Calculated properties

A neutral P monovacancy in Y2Rh5P2 (P4/mmm, no. 123) (36-atom supercell) was studied in MVS, where its DOS near E_F (about ±0.4 eV) equals 0.558 states/eV per atom. Within r²SCAN+SOC, Cd substituting for Ga in TaPt9Ga2 (P4/mmm, no. 123) (on 1 of 8 sublattice sites) is found to have a DOS near E_F (about ±0.4 eV) of 0.429 states/eV per atom. A neutral Te monovacancy (site 1 of 2) in RhPd3Te6 (R3, no. 146) (30-atom supercell) was studied in PBEsol, where its DOS near E_F (about ±0.4 eV) equals 0.566 states/eV per atom. Within HSE06, a neutral Zn monovacancy (5-fold site) in La3ScZn4 (P4/mmm, no. 123) (32-atom supercell) is found to have a DOS near E_F (about ±0.4 eV) of 0.785 states/eV per atom. Au8CdCu5Zn2 (Cm, no. 8) (distant dopant pair) was studied in r²SCAN+SOC, where its DOS near E_F (about ±0.4 eV) equals 0.277 states/eV per atom. Within r²SCAN+rVV10, Au substituting for Ni (next to 4 Co, 4 Fe and 4 Ni) in MnFeCo2Ni4 (P4mm) (1 in 16) is found to have a DOS near E_F (about ±0.4 eV) of 0.700 states/eV per atom, a spin polarization ratio near the Fermi energy of -54.13 %, a total spin magnetic moment of the cell of 50.05 Bohr magnetons and a largest local spin magnetic moment μ_spin of 3.575 Bohr magnetons. W substituting for Mo (8-fold site) in Nb4Mo3Ru7 (P2/m, no. 10) (on 1 of 6 sublattice sites) was studied in HISS, where its DOS near E_F (about ±0.4 eV) equals 0.342 states/eV per atom. Within r²SCAN, Ni substituting for Rh in RuRhAl2 (Fm-3m, no. 225) (on 1 of 8 sublattice sites) (remark: doubtful) is found to have a DOS near E_F (about ±0.4 eV) of 0.310 states/eV per atom.